First-principles data

## Pd$_6$Ag$_2$P [Fm-3m], (100) surface
r2SCAN meta-GGA results
surface energy: 1.36 J/m²

## W$_3$CoB$_3$ [Cmcm], (113) surface, NM calculation
r2SCAN meta-GGA results
surface energy: 3.20 J/m²

## NaMgBO3 [C2/c], (001) surface
r2SCAN+rVV10 results
surface energy: 1.30 J/m²

## UMn [Fd-3m], (210) surface
r2SCAN meta-GGA results
surface energy: 2.11 J/m²

## Pd$_4$SnSb$_3$ [Imm2], (101) surface
r2SCAN meta-GGA results
surface energy: 0.84 J/m²

## Hf$_3$C$_2$O [C2/m], (10-1) surface
r2SCAN+rVV10 results
surface energy: 2.13 J/m²

## Cr$_8$Re [I4/mmm], (301) surface
r2SCAN meta-GGA results
surface energy: 2.80 J/m²

## RaMnS$_2$ [Cmcm], (130) surface, NM calculation
r2SCAN+rVV10 results
surface energy: 0.60 J/m²

## BaIn2Al2 [I4/mmm], (112) surface
r2SCAN meta-GGA results
surface energy: 0.60 J/m²

## LaBi5O9 [Cm], (110) surface
r2SCAN+rVV10 results
surface energy: 0.41 J/m²

## Nd$_3$Ga$_3$Al$_2$SnO$_{14}$ [P321], (10-12) surface
r2SCAN meta-GGA results
surface energy: 1.72 J/m²

## Sr2CuGa [R3m], (0001) surface
r2SCAN meta-GGA results
surface energy: 0.24 J/m²

## InB$_3$O$_6$ [C2], (021) surface
r2SCAN meta-GGA results
surface energy: 0.92 J/m²

## Rh2O3 [Pbcn], (102) surface
r2SCAN meta-GGA results
surface energy: 1.88 J/m²

## Ti2Si [I4/mcm], (321) surface
GGA-PBEsol results
surface energy: 2.59 J/m²

## Nb$_2$MnFe$_3$ [P6$_3$/mmc], (0001) surface
r2SCAN meta-GGA results
surface energy: 2.55 J/m²